DFT results

## TaRuOsAl (F-43m)
r²SCAN results
DOS at EF with SOC: 0.019 per eV per atom
E_coh with spin-orbit coupling: 7.00 eV/atom

## Y2ZnAl3 (Fmmm)
r²SCAN results
R(450 nm): 49 %
R(550 nm): 45 %
R(633 nm): 46 %
R(650 nm): 47 %

## Ti2VB2 (Immm)
r²SCAN results
per-atom electron population of the occupied Ti(3d) states: 2.8
centroid of the occupied Ti 3d PDOS (EF = 0): -1.77 eV
per-atom electron population of the occupied V(3d) states: 3.9
centroid of the occupied V 3d PDOS (EF = 0): -1.77 eV
per-atom electron population of the occupied B(2p) states: 2.7
centroid of the occupied B 2p PDOS (EF = 0): -3.16 eV

## C4H6CdClN2O4P (P-1)
r²SCAN+rVV10 results
in-plane electron mass: 9.6 m₀
conduction-band density-of-states effective mass: 11 m₀
effective density of states in the conduction band at 300 K: 9.2e+20 per cm³
E_CB2 − E_CB1: 0.08 eV
hole eff. mass: 3.6 m₀
in-plane effective mass of holes: 2.6 m₀

## VW4O12 (Fmmm)
r²SCAN+U results
per-atom electron population of the occupied V(3d) states: 3.1
centroid of the occupied V 3d PDOS (EF = 0): -3.57 eV
per-atom electron population of the occupied W(5d) states: 3.2
centroid of the occupied W 5d PDOS (EF = 0): -6.14 eV
per-atom electron population of the occupied O(2p) states: 4.9
centroid of the occupied O 2p PDOS (EF = 0): -5.40 eV

## MgRhCuIn (Pmmm)
r²SCAN results
principal component of the electric field gradient at the copper site: 2.87 ×10²¹ V/m²
electric field gradient asymmetry η at the copper nucleus: 0.27
Cu quadrupolar coupling magnitude: 15.3 MHz
max. NQR freq. (Cu): 7.73 MHz
principal component of the electric field gradient at the indium site: -9.87 ×10²¹ V/m²
electric field gradient asymmetry η at the indium nucleus: 0.04

## CaCo4P2 (P4_2/mnm)
r²SCAN results
largest sphere-integrated spin magnetic moment: 1.22 Bohr magnetons
avg. spin splitting (VBM − 1 eV to VBM): 0.017 eV
average spin splitting in the lowest 1 eV of unoccupied states: 0.034 eV
maximal spin polarization P of the charge current: 0.0 %
altermagnetic stabilisation energy, min E_other − min EAM: 0.3 meV per magnetic atom

## Gd3O4Br (Cmcm)
r²SCAN results
energy above the convex hull: 0.0 meV atom⁻¹
cohesive energy: 6.62 eV/atom
calculated density: 7.06 g/cm3

## C13H11N3O (P-1)
r²SCAN+rVV10 shifted to the HSE06 gap results
energy at which direct absorption first reaches 1 per micrometre: 3.69 eV
calculated optical absorption onset relative to Eg: 0.12 eV
energy at which direct absorption first reaches 10 per micrometre: 3.71 eV
optical absorption coefficient for vertical transitions at a wavelength of 589 nm: 0.00 per μm
ideal solar conversion efficiency of a 0.5 micron thick PV cell without phonon-assisted absorption: 0.6 %

## CaRhIn4 (Pmma)
r²SCAN results
spectral width of the hyperbolic regime: 0.00 eV
mean ε2 over 800–2500 nm (interband only, no Drude term): 27

## CsMgZn3P3 (Pmm2)
r²SCAN shifted to the HSE06 gap results
long-wavelength refractive index: 2.82
ε_inf: 7.94
real refractive index (589 nm): 3.13
long-wavelength Δn: 0.105
refractive-index anisotropy at 589 nm: 0.172
energy at which direct absorption first reaches 1 per micrometre: 2.35 eV

## YCu4Al8Si (I4/mmm)
r²SCAN results
CIE 1976 lightness: 75
a* (CIELAB colour): 1
b* (CIELAB color): -8
C*ab: 8